[RPBE] Ge (germanium) [Fd-3m], ordered alloy formed by replacing 1 out of every 16 Ge atoms with Bi, neutral Ge15Bi cell of symmetry F-43m, in tension along [111], other stresses relaxed: true stress at 20% elongation = 7.07 GPa
[r2SCAN+rVV10 on r2SCAN geometries] an extra Mn atom in hydrogenated amorphous silicon nitride (SiN:H) with 20% H, mean over cells' lowest sites (remark: not checked against measurements; the glass is a bond-switching model; the guest binds to a flaw of the glass in some cells): (2+/0) charge transition level above the VBM = 1.48 eV
[DD-r2SCAN] monoclinic zirconia [P21/c], N(O)-N(O), in its lowest form at each charge (remark: the spin is unsure; not checked against measurements): charge-state +2 relaxation volume, Fermi level pinned to the valence band edge = 4.1 Å^3, trace of the relaxation volume tensor for q = +2, EF at the CBM = 4.7 Å^3
[r2SCAN molecular dynamics] Si(111), with one H on each top Si atom, then modified (added HF: 3.5 per nm²), recoil ejection of H from the surface, kick along the outward normal to the H atom, which has 1 H-Si bond to the surface and is outermost, 1.15 nm² cell at 0 K (remark: this method missed its lab check on differences between elements' cohesive energies): minimum recoil kinetic energy needed to escape the surface = 4.39 eV, recoil threshold energy normalised by the frozen-atom removal energy = 1.14
[rev-vdW-DF2] adsorbed SiH3Cl on a NiSi(111) surface terminated by nickel and silicon and already carrying 1.9 acetylacetonate ligands per square nanometer, 1.54 nm² cell, acac: acetylacetonate (remark: this method missed its lab check on clean surfaces; the clean surface's cell may differ in width): change in adsorbate binding energy from the clean surface (positive = weakened, negative = strengthened) = -0.11 eV
[RPBE on r2SCAN+rVV10 geometries] MFM capacitor at V = 0 (film: Pca21 Hf0.5Zr0.5O2 (001), both electrodes: TiN (111) with N termination), 8 cation planes thick, ordered alloy, rock-salt TiN strained to fit the film, abrupt single-domain model, polarization counted from cubic fluorite, with 1/2 O added and 1/2 H added for each outermost cation at its top interface, polarized away from the top interface (remark: not checked against measurements; an electrode reconstructed; an electrode reconstructed in the reference capacitor): change in conduction band offset at the top electrode relative to the stoichiometric interface = 0.53 eV
[HSE06 on r2SCAN geometries] amorphous-phase InGaZnO4, O atom (bonded to 1 In and 3 Zn; 2.71 Å from the defect) at an O vacancy with one H 2.2 Å away (charge -1; as H on metal; the missing O was bonded to 1 Ga and 2 Zn; the metals nearest to the vacant site are Zn at 1.6 Å, Ga at 1.7 Å, Zn at 1.7 Å, Zn at 2.7 Å and Zn at 3.3 Å) (remark: such values missed their lab check; a learned potential made the glass; it may ionize in a larger cell; metals trap two of the electrons, and in HSE06 such forms are almost never as stable as charge +1; the sign means little, as η is near 1): ¹⁷O quadrupolar coupling constant C_Q = -2.09 MHz
[r2SCAN+rVV10//rev-vdW-DF2] AlF2I on Al-terminated Ni2Al3(10-11) (remark: the same calculation in rev-vdW-DF2 missed its lab check on binding energies): adsorption free energy in the harmonic approximation at 200 °C and 10 Pa = -1.56 eV, adsorption free energy in the harmonic approximation at 300 °C and 10 Pa = -1.30 eV, adsorption free energy in the harmonic approximation at 400 °C and 10 Pa = -1.04 eV
[rev-vdW-DF2] α-cristobalite SiO2(101) slab bearing 4.9 single silanols (≡Si-OH) per square nanometer of surface, band of the symmetric Mo-Cl stretch of Cl bonded to Mo (one mode per cell) at the reacting site before the step O-MoCl4* + H2S → O-MoCl3(SH)* + HCl (earlier: MoCl5 binds at O-H and loses Cl as HCl), 1.6 nm² cell: bond length averaged over the stretching bonds = 2.263 angstrom
[r2SCAN] RuAl (ruthenium aluminide) [Pm-3m], Mo substituting for Ru at the (110) antiphase boundary, with a shift of 1/2[1-11], after sliding sideways from the ideal structure: V_rel (far from the fault) = 5.0 Å^3
[HISS] Si on Ga's site with added H near the interface of pseudomorphic Al0.25Ga0.75N on GaN(0001), 4.2 Å into the Al0.25Ga0.75N from interface 1, the Ga face, (0001), of GaN against Al0.25Ga0.75N (remark: one site in one model; shallow levels aren't counted; the passivant doesn't stay bonded at the defect; its depth differs with its charge): stable charge state at the VBM of GaN = 2 e, q (EF at GaN CBM) = 0.00 e
[RPBE at r2SCAN's lattice] GaAs (gallium arsenide), B(Ga)-As(Ga), charge +2, Cs symmetry, local vibrational mode: the 3rd highest of 3: harmonic vibrational frequency (64-site supercell, single k-point) = 453 cm-1